## rhombohedral Pb2MgSnTe4 (R3m, #160)
vdW-DF-C09 results
directional harmonic mean hole mass ⟨1/mh*⟩⁻¹: 0.116 mₑ

## trigonal BeHg7SSe7 (P3m1, #156)
PET-MAD-S 1.6+D3(BJ) (machine-learned potential) results
c44: 13.06 GPa
VRH Poisson's ratio: 0.385
speed of sound (longitudinal, polycrystalline): 2.995 km/s
transverse wave speed cT in a polycrystalline solid: 1.297 km/s
Debye temperature ΘD from the average sound velocity: 145.0 K

## trigonal BaInO6I (P312, #149)
PET-MAD-S 1.6 (machine-learned potential) results
shear modulus (VRH average): 34.67 GPa
Hill-averaged Young's modulus: 91.55 GPa
c11: 173.3 GPa
c12: 94.34 GPa
c13: 48.00 GPa
c33: 94.91 GPa

## orthorhombic NbMo2Si6 (C222, #21)
DFT-PBEsol results
bulk modulus K: 209 GPa

## MgPb3SeSTe2 (Pm)
DFT-r2SCAN results
E_form: -0.66 eV/atom

## BeHg3S2Se2 (Fmm2), -2% biaxial strain in the (001) plane
TM results
calculated band gap: 0.37 eV

## monoclinic ordered Mg0.25Cd0.5Zn0.25Se (Pm, #6)
DFT-PBEsol results
transverse wave speed cT in a polycrystalline solid: 1.836 km/s
Debye temperature ΘD from the average sound velocity: 207.2 K

## monoclinic K3AgAu2Cl6 (C2/m, #12)
HLE16 results
remark: doubtful
directional harmonic mean hole mass ⟨1/mh*⟩⁻¹: 3.406 mₑ

## monoclinic K2Cd2OSe2 (C2/m, #12), (010) in-plane biaxial strain of +1.5%
MS-PBEl results
total energy per atom referenced to zero strain: 1.713 meV per atom
mean in-plane stress σ∥ (positive = tensile): 0.746 GPa

## tetragonal CaAgZnSi2 (I-4m2, #119), (001) in-plane biaxial strain of +3%
PBEsol+SOC results
N(E) within ~0.2 eV of EF: 0.233 states/eV per atom

## HfZrTi2Ta4Ge4 (Amm2), at 8 GPa
DFT-r2SCAN results
average volume per atom: 17.0 Å3/atom

## HfTiMoZn (P4mm)
DFT-r2SCAN results
average volume per atom: 17.0 Å3/atom

## monoclinic Cd3Hg3Se2S4 (Cm, #8)
DFT-HSE06 results
average volume per atom: 26.9 Å3/atom

## monoclinic Li2Mg2TlGaO6 (C2, #5)
LAK results
effective mass of electrons: 0.35 mₑ

## Ga6N5As (P31m)
N12 results
average volume per atom: 12.7 Å3/atom

## Mn5FeAl3 (Fmm2)
DFT-PBEsol results
Fe–neighbour distance averaged over the 8 closest atoms: 2.416 Å

## cubic Hf3InN (Pm-3m, #221), in the unit cell of Ti3InN
MACE-MPA-0 (machine-learned potential) results
lowest optical phonon frequency at Γ (imaginary shown as negative): 134.6 cm-1

## trigonal ordered Hf0.75Ti0.25Se1.25Te0.75 (P3m1, #156)
MN15-L results
N(E) within ~0.4 eV of EF: 0.258 states/eV per atom

## BiGaF6 (R-3), -0.5% biaxial strain in the (11-20) plane
PET-OMAD-S (machine-learned potential) results
average volume per atom: 15.5 Å3/atom

## rhombohedral ordered AlP0.8Sb0.2 (R3m, #160)
AM05 results
N(E) within ~0.2 eV of EF: 0.041 states/eV per atom

## orthorhombic Bi2TeO6 (Ccce, #68)
DFT (LDA) results
effective mass of electrons: 0.48 mₑ

## LiHg2TlSe2O2 (C2)
DFT-r2SCAN results
calculated band gap: 0.00 eV

## orthorhombic manganese monotelluride (MnTe) (Cmc21, #36), (100) in-plane biaxial strain of -2.4%
DFT (LDA) results
largest atomic spin magnetic moment: 4.446 Bohr magnetons
experiment: unstrained MnTe (NiAs type, P63/mmc): ordered moment 5 μB (for Mn)

## tetragonal PdCu4 (I4/m, #87)
HSE12s results
remark: without LO-TO splitting
highest optical phonon frequency at Γ: 204 cm-1